Mg2YPd4Al [R-3m], (11-20) surface, 4.5 Å film / HISS / calculated electronic band gap: 0.0 eV
TiW2NbO8, (010) film, about 10 Å thick (on the ordered crystal's own axes), with S for the outermost O / HSE06 / calculated electronic band gap: 0.0 eV
Sn<sub>6</sub>Cu<sub>3</sub>AuCo<sub>2</sub> [P312, trigonal] / HSE06 / calculated electronic band gap: 0.0 eV
PtSn<sub>2</sub>S<sub>6</sub> [C2/m, monoclinic] / HSE12 / calculated electronic band gap: 2.6 eV
PbPd<sub>3</sub> [R-3m, rhombohedral] / SCAN+rVV10 / calculated electronic band gap: 0.0 eV
PdPt<sub>2</sub>Ca<sub>4</sub> [R-3m, rhombohedral] / HSE06 / calculated electronic band gap: 0.0 eV
AgTi, (101) surface slab, about 14 Å thick, with Cd for the outermost Ag / HSEsol / calculated electronic band gap: 0.0 eV
Cu<sub>2</sub>CoSc<sub>3</sub> [P4/mmm, tetragonal] / PBEsol / calculated electronic band gap: 0.0 eV
GaPt<sub>3</sub>, (101) surface slab, about 9 Å thick, with Ni for the outermost Pt / r²SCAN / calculated electronic band gap: 0.0 eV
PtCo(001) surface [P4/nmm, tetragonal], 7.2 Å film / HSE06 / calculated electronic band gap: 0.0 eV; vs measured: bulk PtCo (phase not stated): band gap 0 eV (metallic, no gap)
GaTi<sub>3</sub>C(100) surface [P4/mbm, tetragonal], 8.7 Å film / PBEsol / calculated electronic band gap: 0.0 eV
Al<sub>5</sub>FeMn<sub>4</sub> [P4/mmm, tetragonal] / HSE06 / calculated electronic band gap: 0.0 eV
caesium metavanadate(010) surface [Pbcm, orthorhombic], 18.2 Å film / HSE06 / calculated electronic band gap: 4.5 eV; vs measured: bulk CsVO3 (Pbcm): optical gap 3.4 eV (approximate absorption edge)
elemental selenium(111) surface [Pm-3m, cubic], 12.9 Å film / PBEsol / calculated electronic band gap: 0.0 eV; vs measured: bulk Se (gray, helical chains, P3121): band gap 1.84 eV
MgCu5 [R32], (10-10) surface, 3.9 Å film / PBEsol / calculated electronic band gap: 0.0 eV
Sc<sub>3</sub>Mg<sub>5</sub> [I4/mmm, tetragonal] / LDA / calculated electronic band gap: 0.0 eV